triclinic Co-Ni-Pt compound Co₅Ni₂Pt₅(0 0 1) slab (No. 2) by r2SCAN => surface energy 1.62 J/m2
tetragonal Th-Ag-In compound Th₅AgIn₂(3 0 1) slab (No. 140) by r2SCAN => surface energy 1.06 J/m2
monoclinic actinium triiodide(1 0 1) slab (No. 11) by r2SCAN+rVV10 => surface energy 0.09 J/m2
tetragonal Ni₁₃Pd₄Zn₂In₅N₄(1 0 1) slab (No. 123), non-spin-polarized by r2SCAN => surface energy 1.42 J/m2
triclinic lithium dimolybdate(1 1 0) slab (No. 2) by r2SCAN+U+rVV10 (remark: perhaps lowered by a distortion) => surface energy 0.48 J/m2
triclinic Al₂₃VTe₁₂S₂₄(1̄ 1 1) slab (No. 1) by r2SCAN (remark: may be polar) => surface energy 0.64 J/m2
trigonal titanium tantalum tin carbide Ti₁₁Ta₇Sn₉C₁₂(0001) slab (No. 157) by r2SCAN => surface energy 0.47 J/m2
triclinic sodium copper chromium oxide Na₂CuCr₂O₈(0 1 1) slab (No. 2) by r2SCAN+U+rVV10 => surface energy 0.38 J/m2
tetragonal scandium nickel rhodium boride ScNiRh₂B(1 1 0) slab (No. 123), non-spin-polarized by r2SCAN => surface energy 2.37 J/m2
orthorhombic lead beryllium oxide PbBe₃O₄(0 1 0) slab (No. 40) by r2SCAN => surface energy 0.90 J/m2
monoclinic (NH₄)₃Zn₅In₂F₁₅(1 1 2̄) slab (No. 5) by r2SCAN => surface energy 0.40 J/m2
orthorhombic calcium gadolinium scandium oxide CaGdSc₄O₈(0 0 1) slab (No. 31) by r2SCAN => surface energy 1.17 J/m2
nitratine (nitrate of soda) (No. 167), (101̄7) facet by r2SCAN+rVV10 => surface energy 0.36 J/m2
BeAl2O4 (R-3), (10-10) surface by r2SCAN => surface energy 1.50 J/m2
monoclinic Zn₁₂As₇Te₂(5 1 1) slab (No. 12) by r2SCAN => surface energy 0.46 J/m2
monoclinic Cs₂BaSrSi₂Te₆(0 0 1) slab (No. 5) by r2SCAN => surface energy 0.18 J/m2
cubic niobium nickel arsenide NbNi₆As(1 1 0) slab (No. 221), non-spin-polarized by r2SCAN => surface energy 1.92 J/m2
monoclinic thallium titanium oxide Tl₂TiO₃(1 0 0) slab (No. 11) by r2SCAN => surface energy 0.26 J/m2
L10 PtHg(2 1 0) slab by r2SCAN => surface energy 0.87 J/m2
orthorhombic barium palladium hydride Ba₂PdH₄(0 1 0) slab (No. 62) by r2SCAN+rVV10 => surface energy 0.62 J/m2
hexagonal lutetium oxysulphide(0001) slab (No. 194) by r2SCAN => surface energy 1.08 J/m2
hexagonal osmium monoboride(112̄0) slab by r2SCAN => surface energy 3.57 J/m2
monoclinic Zn₂InAlAs₂S₂(1 0 0) slab (No. 4) by r2SCAN => surface energy 0.44 J/m2
wurtzite-derived manganese germanium nitride(1 2 0) slab by r2SCAN => surface energy 1.74 J/m2